r2SCAN meta-GGA run on Zn2SiSe4 (I-42m) finished: electronic permittivity by r2SCAN = 6.12
r2SCAN+U run on Sr2BiVO6 (Cmc2_1) finished: static permittivity = 11.6
strained cells' levels (r2SCAN, without spin-orbit coupling) run on ordered Sn0.2Ge0.8Te0.8Se0.2 (R3m) finished: electrons' deformation potential = 3.1 eV
r2SCAN, for the best-conducting or the mean polarisation run on ScHfPd6 (P63/mmc) (remark: above a zero of ε1 at 1.06 eV that is too damped to count) finished: energy of the lowest plasmon for the best-conducting or the mean polarisation = 9.35 eV
r2SCAN meta-GGA run on Sr7SiN6 (Pbcn) finished: bulk modulus = 69 GPa
r2SCAN meta-GGA run on V8Mo4Cr (C2/m) finished: energy of formation = -0.07 eV/atom
AMSET without the carriers' screening of phonons (r2SCAN's bands fitted to HSE06's, with spin-orbit coupling) run on Ga2GeTe (I-42d) finished: Seebeck coefficient with 10¹⁹ electrons per cm³ at 300 K by AMSET = -142 μV/K, rate at which polar phonons scatter electrons in the pure crystal at 300 K = 4.8 per ps, share of polar phonons in the pure crystal's scattering of electrons at 300 K = 88 %, conductivity with 10¹⁹ electrons per cm³ at 300 K by AMSET = 1329 S/cm
r2SCAN+rVV10 run on ordered Cd0.8Zn0.2Se (R3m) finished: lattice thermal conductivity along a at 300 K by the Boltzmann equation in r2SCAN = 4.22 W/(m K), lattice thermal conductivity along b at 300 K by the Boltzmann equation in r2SCAN = 4.22 W/(m K), lattice thermal conductivity along c at 300 K by the Boltzmann equation in r2SCAN = 3.73 W/(m K), free path beyond which half of the heat is carried at 300 K by the Boltzmann equation in r2SCAN = 87.5 nm, mean lattice thermal conductivity with one isotope of each element at 300 K by the Boltzmann equation in r2SCAN = 4.12 W/(m K), share of the heat-carrying phonons' scattering that is by four-phonon collisions at 300 K by the Boltzmann equation in r2SCAN = 31.4 %
r2SCAN meta-GGA run on ordered Cd0.5Zn0.5Te0.5S0.5(11-20) slab (R3m) finished: ionization energy = 5.65 eV
r2SCAN meta-GGA run on BaAu2In (Pnma) finished: density = 9.98 g/cm³, energy above competing phases = 42 meV/atom, cohesive energy = 3.48 eV/atom, states at Fermi level = 0.30 per eV per atom
r2SCAN meta-GGA run on Mn6Ga2C (P4/mmm) finished: largest atomic moment = 3.84 μB, magnetisation = 0.49 T, size of the spin polarisation at Fermi level = 17 %, lead of parallel spins over the best other order = -78 meV per magnetic atom
Meep, on r2SCAN run on Y2CTe (P63/mmc) finished: wire-grid extinction ratio at 193 nm = 27.4 dB, wire-grid transmittance at 193 nm = 28 %